Relaxed structures from a DFT study of S on P's site at the Ga core of the Lomer edge dislocation in GaP (F-43m)

They can include metastable forms and reference structures, such as a clean host or a free molecule. Learned potentials proposed many of the starting structures, and made any amorphous part.

The defect in the dipole's cell (Ga280P279S, charge -1), relaxed in r2SCAN:
560
Lattice="19.1433 -19.3605 -1.9294 19.1434 19.3605 1.9258 0 0 15.4207" pbc="T T T"
Ga 19.161 -17.296 -0.002
P 21.181 -15.916 -0.003
P 17.376 -15.843 -0.001
Ga 19.667 -11.759 -0.001
Ga 23.495 -11.809 -0.002
Ga 15.912 -11.673 -0.001
Ga 12.145 -11.517 -0.001
P 25.492 -10.469 -0.003
P 21.602 -10.38 -0.001
P 10.206 -10.259 0
P 14.077 -10.265 0
P 17.821 -10.332 -0.002
Ga 8.294 -6.41 -0.004
Ga 12.124 -6.436 0.001
Ga 15.881 -6.308 -0.005
Ga 19.607 -6.219 -0.002
Ga 23.469 -6.206 -0.002
Ga 27.392 -6.149 -0.002
Ga 31.31 -6.149 -0.003
P 10.225 -5.157 0.009
P 6.459 -5.021 0.002
P 13.945 -5.024 0.009
P 17.662 -4.837 0
P 21.479 -4.825 -0.002
P 25.37 -4.776 -0.001
P 33.331 -4.775 -0.004
P 29.351 -4.701 -0.002
Ga 8.961 -1.201 0.004
Ga 5.31 -0.787 0.003
Ga 15.106 -0.787 0.011
Ga 1.456 -0.709 0.001
Ga 18.96 -0.708 0
Ga 22.85 -0.666 -0.001
Ga 35.851 -0.665 -0.004
Ga 26.777 -0.586 -0.003
Ga 31.92 -0.585 -0.003
Ga 11.378 -1.134 0.074
P 18.778 -18.642 1.925
Ga 17.597 -14.494 1.926
Ga 21.394 -14.55 1.925
P 23.406 -13.205 1.925
P 19.552 -13.122 1.926
P 15.837 -12.993 1.926
Ga 10.205 -8.971 1.927
Ga 14.072 -8.974 1.927
Ga 17.829 -8.991 1.924
Ga 21.611 -8.991 1.926
Ga 25.489 -9.037 1.925
P 8.277 -7.698 1.924
P 12.142 -7.71 1.931
P 15.945 -7.62 1.925
P 19.696 -7.587 1.926
P 23.541 -7.612 1.925
P 27.414 -7.585 1.925
Ga 10.207 -3.88 1.943
Ga 6.565 -3.714 1.93
Ga 13.855 -3.708 1.937
Ga 17.486 -3.48 1.929
Ga 21.307 -3.448 1.926
Ga 25.25 -3.371 1.926
Ga 33.452 -3.37 1.924
Ga 29.35 -3.254 1.924
P 8.45 -2.432 1.935
P 11.968 -2.434 1.935
P 4.911 -2.126 1.929
P 15.51 -2.126 1.932
P 19.298 -2.06 1.926
P 23.162 -2.032 1.926
P 35.541 -2.031 1.924
P 27.168 -1.927 1.925
P 31.532 -1.928 1.925
Ga 7.859 1.837 1.932
Ga 12.551 1.833 1.931
Ga 3.881 2.018 1.929
Ga 16.533 2.018 1.927
Ga 20.397 2.065 1.927
Ga 24.153 2.128 1.925
Ga 34.544 2.127 1.925
Ga 27.697 2.556 1.927
Ga 31 2.556 1.924
P 10.209 2.981 1.927
P 5.99 3.33 1.927
P 14.42 3.324 1.921
P 18.375 3.443 1.926
P 22.18 3.52 1.925
P 25.755 3.768 1.926
P 32.942 3.767 1.924
P 29.349 4.108 1.925
Ga 8.271 7.412 1.928
Ga 12.145 7.414 1.928
Ga 16.062 7.551 1.927
Ga 19.889 7.603 1.926
Ga 23.646 7.692 1.925
Ga 27.41 7.844 1.925
P 10.207 8.872 1.927
P 14.067 8.892 1.927
P 17.954 8.981 1.926
P 21.734 9.03 1.926
P 25.482 9.101 1.925
Ga 19.952 13.143 1.926
Ga 23.679 13.052 1.925
Ga 16.09 13.156 1.927
P 18.078 14.536 1.926
P 21.895 14.523 1.926
Ga 19.16 -17.296 3.853
P 21.18 -15.916 3.853
P 17.375 -15.843 3.854
Ga 19.666 -11.758 3.853
Ga 23.495 -11.809 3.853
Ga 15.912 -11.671 3.854
Ga 12.145 -11.515 3.854
P 25.492 -10.47 3.852
P 21.602 -10.38 3.853
P 10.206 -10.257 3.855
P 14.077 -10.263 3.855
P 17.821 -10.33 3.852
Ga 8.289 -6.415 3.856
Ga 12.123 -6.417 3.856
Ga 15.88 -6.307 3.855
Ga 19.608 -6.218 3.854
Ga 23.47 -6.206 3.853
Ga 27.393 -6.147 3.853
Ga 31.31 -6.148 3.852
P 10.207 -5.166 3.859
P 6.456 -5.022 3.856
P 13.957 -5.023 3.856
P 17.666 -4.839 3.855
P 21.482 -4.826 3.853
P 25.372 -4.776 3.854
P 33.33 -4.775 3.851
P 29.352 -4.698 3.853
Ga 8.992 -1.181 3.861
Ga 11.414 -1.176 3.864
Ga 5.312 -0.786 3.857
Ga 15.101 -0.782 3.859
Ga 1.454 -0.709 3.856
Ga 18.962 -0.707 3.854
Ga 22.852 -0.665 3.854
Ga 35.851 -0.665 3.851
Ga 26.777 -0.587 3.853
Ga 31.92 -0.586 3.853
P 7.42 0.517 3.856
P 12.993 0.515 3.856
P 3.513 0.671 3.856
P 16.902 0.672 3.854
P 20.782 0.719 3.854
P 24.652 0.809 3.853
P 34.048 0.808 3.852
P 28.231 1.284 3.855
P 30.466 1.284 3.851
Ga 10.209 4.453 3.856
Ga 6.152 4.715 3.855
Ga 14.259 4.713 3.852
Ga 18.162 4.81 3.854
Ga 21.959 4.87 3.853
Ga 25.655 5.086 3.853
Ga 33.043 5.085 3.852
Ga 29.349 5.351 3.853
P 8.249 5.963 3.854
P 12.166 5.964 3.854
P 16.15 6.152 3.853
P 20.003 6.24 3.853
P 23.72 6.371 3.853
P 27.418 6.566 3.853
P 31.281 6.566 3.853
Ga 10.208 10.319 3.855
Ga 14.07 10.324 3.855
Ga 17.946 10.369 3.854
Ga 21.728 10.368 3.853
Ga 25.489 10.395 3.85
P 16.016 11.75 3.854
P 23.61 11.739 3.853
P 12.145 11.775 3.855
P 19.861 11.773 3.854
Ga 18.254 15.913 3.854
Ga 22.078 15.88 3.854
P 20.263 17.3 3.854
P 18.778 -18.642 5.78
Ga 17.597 -14.492 5.782
Ga 21.394 -14.549 5.78
P 23.406 -13.205 5.781
P 19.552 -13.12 5.781
P 15.837 -12.992 5.781
Ga 10.206 -8.968 5.782
Ga 14.072 -8.971 5.782
Ga 17.83 -8.993 5.781
Ga 21.612 -8.992 5.781
Ga 25.49 -9.037 5.779
P 8.272 -7.705 5.782
P 12.143 -7.707 5.782
P 15.948 -7.623 5.782
P 19.697 -7.588 5.781
P 23.542 -7.612 5.781
P 27.414 -7.585 5.78
Ga 10.206 -3.88 5.782
Ga 6.568 -3.711 5.783
Ga 13.845 -3.709 5.782
Ga 17.481 -3.478 5.781
Ga 21.307 -3.448 5.781
Ga 25.25 -3.371 5.782
Ga 33.452 -3.37 5.779
Ga 29.35 -3.254 5.781
P 8.449 -2.429 5.782
P 11.963 -2.429 5.782
P 4.91 -2.126 5.783
P 15.504 -2.127 5.782
P 19.297 -2.06 5.781
P 23.162 -2.032 5.782
P 35.541 -2.032 5.779
P 27.169 -1.927 5.78
P 31.532 -1.928 5.78
Ga 7.857 1.837 5.782
Ga 12.554 1.84 5.782
Ga 3.88 2.018 5.783
Ga 16.534 2.02 5.781
Ga 20.398 2.066 5.782
Ga 24.154 2.128 5.78
Ga 34.544 2.127 5.78
Ga 27.697 2.557 5.782
Ga 31 2.556 5.778
P 10.207 2.982 5.782
P 5.989 3.331 5.783
P 14.424 3.33 5.782
P 18.377 3.445 5.782
P 22.181 3.521 5.781
P 25.756 3.769 5.781
P 32.942 3.767 5.78
P 29.349 4.108 5.78
Ga 8.271 7.411 5.782
Ga 12.145 7.412 5.782
Ga 16.061 7.548 5.782
Ga 19.889 7.602 5.78
Ga 23.647 7.693 5.78
Ga 27.41 7.846 5.78
P 10.207 8.87 5.782
P 14.067 8.891 5.782
P 17.953 8.979 5.781
P 21.734 9.03 5.781
P 25.482 9.103 5.778
Ga 19.951 13.143 5.781
Ga 23.678 13.053 5.781
Ga 16.089 13.156 5.782
P 18.077 14.536 5.782
P 21.892 14.522 5.781
Ga 19.161 -17.296 7.708
P 21.181 -15.916 7.708
P 17.376 -15.843 7.709
Ga 19.666 -11.758 7.71
Ga 23.495 -11.808 7.708
Ga 15.911 -11.671 7.709
Ga 12.145 -11.515 7.71
P 25.492 -10.469 7.707
P 21.602 -10.38 7.709
P 10.206 -10.257 7.709
P 14.077 -10.263 7.709
P 17.821 -10.33 7.71
Ga 8.289 -6.415 7.709
Ga 12.123 -6.417 7.707
Ga 15.88 -6.307 7.708
Ga 19.608 -6.218 7.708
Ga 23.47 -6.206 7.708
Ga 27.393 -6.149 7.708
Ga 31.31 -6.149 7.707
P 10.207 -5.166 7.705
P 6.456 -5.022 7.709
P 13.957 -5.023 7.707
P 17.666 -4.839 7.708
P 21.482 -4.826 7.708
P 25.372 -4.776 7.709
P 33.33 -4.776 7.707
P 29.352 -4.701 7.708
Ga 8.992 -1.18 7.703
Ga 11.414 -1.176 7.701
Ga 5.312 -0.786 7.709
Ga 15.101 -0.782 7.704
Ga 1.454 -0.709 7.71
Ga 18.962 -0.707 7.707
Ga 22.852 -0.665 7.709
Ga 35.851 -0.665 7.706
Ga 26.779 -0.586 7.708
Ga 31.919 -0.585 7.708
P 7.42 0.517 7.709
P 12.993 0.516 7.708
P 3.513 0.671 7.711
P 16.902 0.672 7.708
P 20.782 0.719 7.709
P 24.653 0.809 7.708
P 34.048 0.807 7.708
P 28.231 1.285 7.71
P 30.466 1.285 7.706
Ga 10.209 4.453 7.708
Ga 6.152 4.715 7.71
Ga 14.259 4.713 7.71
Ga 18.163 4.81 7.71
Ga 21.959 4.872 7.708
Ga 25.655 5.087 7.709
Ga 33.043 5.086 7.707
Ga 29.349 5.351 7.708
P 8.249 5.963 7.71
P 12.166 5.964 7.71
P 16.15 6.152 7.712
P 20.003 6.241 7.709
P 23.72 6.373 7.709
P 27.418 6.567 7.708
P 31.281 6.567 7.708
Ga 10.208 10.319 7.709
Ga 14.07 10.324 7.709
Ga 17.945 10.369 7.708
Ga 21.727 10.368 7.709
Ga 25.486 10.391 7.708
P 16.016 11.749 7.709
P 23.608 11.738 7.708
P 12.145 11.775 7.709
P 19.86 11.773 7.709
Ga 18.253 15.913 7.709
Ga 22.078 15.881 7.709
P 20.262 17.3 7.709
P 18.779 -18.642 9.636
Ga 17.597 -14.493 9.637
Ga 21.395 -14.55 9.635
P 23.406 -13.205 9.635
P 19.553 -13.122 9.637
P 15.837 -12.993 9.636
Ga 10.205 -8.971 9.637
Ga 14.072 -8.974 9.636
Ga 17.829 -8.991 9.638
Ga 21.611 -8.991 9.637
Ga 25.489 -9.037 9.635
P 8.277 -7.698 9.641
P 12.142 -7.71 9.633
P 15.945 -7.62 9.638
P 19.695 -7.587 9.636
P 23.541 -7.612 9.636
P 27.413 -7.585 9.636
Ga 10.206 -3.88 9.622
Ga 6.565 -3.714 9.635
Ga 13.855 -3.708 9.626
Ga 17.485 -3.48 9.633
Ga 21.307 -3.448 9.635
Ga 25.25 -3.371 9.636
Ga 33.452 -3.37 9.634
Ga 29.35 -3.254 9.634
P 8.45 -2.432 9.629
P 11.968 -2.434 9.629
P 4.911 -2.126 9.637
P 15.51 -2.126 9.631
P 19.298 -2.06 9.635
P 23.161 -2.032 9.637
P 35.541 -2.032 9.634
P 27.168 -1.927 9.635
P 31.532 -1.928 9.635
Ga 7.859 1.837 9.633
Ga 12.55 1.833 9.633
Ga 3.88 2.018 9.637
Ga 16.533 2.018 9.635
Ga 20.397 2.065 9.636
Ga 24.153 2.128 9.636
Ga 34.544 2.127 9.635
Ga 27.697 2.557 9.637
Ga 31 2.556 9.634
P 10.209 2.981 9.637
P 5.99 3.33 9.638
P 14.42 3.325 9.642
P 18.375 3.443 9.638
P 22.18 3.521 9.635
P 25.755 3.768 9.636
P 32.942 3.767 9.635
P 29.349 4.108 9.635
Ga 8.271 7.412 9.637
Ga 12.145 7.414 9.636
Ga 16.062 7.552 9.637
Ga 19.89 7.603 9.636
Ga 23.647 7.694 9.637
Ga 27.41 7.846 9.636
P 10.207 8.872 9.637
P 14.067 8.892 9.638
P 17.954 8.981 9.636
P 21.735 9.031 9.637
P 25.483 9.103 9.638
Ga 19.951 13.143 9.636
Ga 23.678 13.054 9.636
Ga 16.089 13.156 9.637
P 18.077 14.536 9.637
P 21.892 14.522 9.636
Ga 11.379 -1.134 11.491
Ga 19.161 -17.296 11.563
P 21.181 -15.916 11.563
P 17.376 -15.843 11.564
Ga 19.667 -11.759 11.564
Ga 23.495 -11.809 11.563
Ga 15.912 -11.673 11.564
Ga 12.145 -11.517 11.565
P 25.492 -10.47 11.563
P 21.602 -10.38 11.564
P 10.206 -10.259 11.564
P 14.077 -10.265 11.563
P 17.821 -10.332 11.564
Ga 8.294 -6.41 11.569
Ga 12.124 -6.436 11.563
Ga 15.881 -6.308 11.568
Ga 19.607 -6.219 11.564
Ga 23.469 -6.206 11.563
Ga 27.392 -6.147 11.563
Ga 31.31 -6.148 11.563
P 10.225 -5.157 11.555
P 6.459 -5.021 11.564
P 13.945 -5.024 11.554
P 17.662 -4.837 11.563
P 21.479 -4.825 11.563
P 25.37 -4.776 11.564
P 33.331 -4.775 11.562
P 29.351 -4.698 11.563
Ga 8.962 -1.202 11.56
Ga 5.311 -0.786 11.563
Ga 15.107 -0.787 11.553
Ga 1.455 -0.709 11.565
Ga 18.96 -0.708 11.562
Ga 22.85 -0.665 11.564
Ga 35.851 -0.665 11.562
Ga 26.776 -0.587 11.563
Ga 31.92 -0.586 11.563
P 7.423 0.52 11.565
P 12.999 0.508 11.578
P 3.514 0.672 11.566
P 16.9 0.672 11.565
P 20.78 0.718 11.565
P 24.651 0.809 11.563
P 34.049 0.808 11.563
P 28.231 1.284 11.565
P 30.466 1.283 11.561
Ga 10.209 4.456 11.562
Ga 6.153 4.716 11.565
Ga 14.26 4.717 11.564
Ga 18.162 4.811 11.565
Ga 21.959 4.871 11.564
Ga 25.655 5.086 11.563
Ga 33.043 5.085 11.562
Ga 29.349 5.351 11.563
P 8.249 5.964 11.565
P 12.166 5.966 11.565
P 16.151 6.155 11.565
P 20.003 6.24 11.564
P 23.72 6.371 11.564
P 27.418 6.566 11.563
P 31.281 6.566 11.562
Ga 10.208 10.319 11.565
Ga 14.07 10.325 11.565
Ga 17.946 10.37 11.564
Ga 21.728 10.369 11.564
Ga 25.489 10.395 11.567
P 23.61 11.739 11.564
P 12.145 11.775 11.565
P 16.016 11.75 11.564
P 19.861 11.774 11.564
Ga 18.254 15.913 11.564
Ga 22.078 15.88 11.563
P 20.263 17.3 11.564
P 18.779 -18.643 13.491
Ga 17.598 -14.493 13.492
Ga 21.395 -14.55 13.491
P 23.406 -13.205 13.49
P 19.553 -13.122 13.492
P 15.837 -12.993 13.492
Ga 10.204 -8.975 13.493
Ga 14.074 -8.978 13.492
Ga 17.831 -8.995 13.492
Ga 21.612 -8.992 13.492
Ga 25.489 -9.037 13.49
P 8.276 -7.702 13.493
P 12.143 -7.715 13.492
P 15.947 -7.624 13.492
P 19.696 -7.588 13.491
P 23.541 -7.612 13.491
P 27.414 -7.585 13.49
Ga 10.169 -3.917 13.493
Ga 13.883 -3.752 13.492
Ga 6.565 -3.721 13.493
Ga 17.471 -3.485 13.492
Ga 21.298 -3.449 13.491
Ga 25.246 -3.372 13.492
Ga 33.453 -3.37 13.49
Ga 29.349 -3.254 13.492
P 8.459 -2.431 13.492
S 11.962 -2.447 13.493
P 4.92 -2.125 13.493
P 15.479 -2.119 13.492
P 19.282 -2.06 13.491
P 23.154 -2.033 13.492
P 35.543 -2.032 13.489
P 27.165 -1.928 13.491
P 31.532 -1.928 13.491
Ga 7.86 1.839 13.493
Ga 12.546 1.85 13.492
Ga 3.881 2.018 13.493
Ga 16.532 2.02 13.491
Ga 20.397 2.065 13.492
Ga 24.153 2.128 13.49
Ga 34.544 2.127 13.49
Ga 27.697 2.556 13.492
Ga 31 2.556 13.488
P 10.208 2.986 13.492
P 5.99 3.331 13.493
P 14.422 3.33 13.492
P 18.376 3.444 13.492
P 22.18 3.521 13.491
P 25.755 3.768 13.491
P 32.942 3.767 13.49
P 29.349 4.108 13.49
Ga 8.271 7.412 13.492
Ga 12.145 7.414 13.492
Ga 16.062 7.552 13.492
Ga 19.889 7.603 13.491
Ga 23.646 7.692 13.492
Ga 27.41 7.844 13.491
P 10.207 8.872 13.492
P 14.067 8.892 13.493
P 17.954 8.981 13.491
P 21.735 9.03 13.492
P 25.482 9.101 13.492
Ga 19.952 13.143 13.492
Ga 23.679 13.052 13.491
Ga 16.09 13.157 13.492
P 18.078 14.536 13.492
P 21.895 14.523 13.491
P 7.422 0.52 15.42
P 12.999 0.507 15.407
P 3.514 0.672 15.421
P 16.9 0.672 15.418
P 20.779 0.718 15.419
P 24.651 0.808 15.418
P 34.048 0.807 15.418
P 28.231 1.285 15.42
P 30.466 1.284 15.416
Ga 10.209 4.456 15.423
Ga 6.153 4.716 15.421
Ga 14.26 4.718 15.42
Ga 18.162 4.811 15.42
Ga 21.958 4.871 15.419
Ga 25.655 5.086 15.419
Ga 33.043 5.084 15.418
Ga 29.349 5.35 15.418
P 8.249 5.964 15.42
P 12.166 5.966 15.42
P 16.151 6.155 15.42
P 20.002 6.241 15.419
P 23.72 6.371 15.419
P 27.418 6.566 15.418
P 31.281 6.565 15.418
Ga 10.208 10.319 15.42
Ga 14.07 10.325 15.42
Ga 17.946 10.37 15.419
Ga 21.727 10.368 15.419
Ga 25.487 10.393 15.419
P 16.017 11.75 15.42
P 23.609 11.738 15.419
P 12.145 11.775 15.42
P 19.861 11.774 15.419
Ga 18.256 15.913 15.42
Ga 22.084 15.88 15.419
P 20.268 17.3 15.419
